When positive charge carriers (holes) in enstatite (MgO3Si) is calculated with HSE06 (remark: The holes are so heavy that they may hop rather than move in bands, which the calculation assumes), the highest power factor over relaxation time (300 K) is 7.7 ×10¹⁰ W/(m K² s), the highest power factor over relaxation time (600 K) is 9.1 ×10¹⁰ W/(m K² s) and the highest power factor over relaxation time (900 K) is 8.6 ×10¹⁰ W/(m K² s).
We ran r2SCAN+rVV10 on AgCuSe4Sn2 in Fmm2 and found that its daylight through a 10 nm film is 52 %.
When CrF12Rb6 in P-1 is calculated with r2SCAN, the site moments (Cr) is 1.60 μB.
When Cs3Ca2Cl6 in I4/mmm is calculated with r2SCAN+rVV10, the formation energy is -2.42 eV/atom.
When Cu3Au2Zn6 in Imm2 is calculated with r2SCAN, the field gradient Vzz (Au) is -16.0 ×10²¹ V/m², the field gradient's asymmetry (Au) is 0.41, the quadrupole coupling size (Au) is 212 MHz and the highest NQR line (Au) is 109 MHz.
We ran r2SCAN with HSE06 band edges on tungsten incorporated on the tantalum sublattice (W_Ta) in M-LiO8Ta3 (Wyck. 4e, frac. coords 0 0.67 0.25, defect's lowest-energy growth limit) and found that its formation energy with Fermi level in mid gap is -0.61 eV.
When Na3Sr(BO3)2 in P-3m1 is calculated with r2SCAN, the mean field temperature is 152 K, the Curie Weiss temperature is 152 K, the magnon bandwidth is 696 meV, the spin wave stiffness is 121 meV Å² and the exchange stiffness is 0.29 pJ/m.
We ran r2SCAN+rVV10 with HSE06 band edges on Mn on Ag's site in BaAgSb in P63/mmc (in the growth that favours it most) and found that its formation energy with Fermi level at valence band top (charge +1) is 0.56 eV and its formation energy with Fermi level at valence band top (charge 0) is 0.76 eV.